{"formula": "LiMgIr4Sn4", "sg": "Pmm2", "case": "-1.5% biaxial strain in the (001) plane", "xc": "r2SCAN", "density of states within about 0.2 eV of the Fermi energy [states/eV per atom]": 0.369, "mean in-plane stress (negative in compression) [GPa]": -2.619}
{"formula": "Y2CoNi3Si4", "sg": "P-4m2", "xc": "PBEsol+DMFT", "calculated E_g [eV]": 0.00}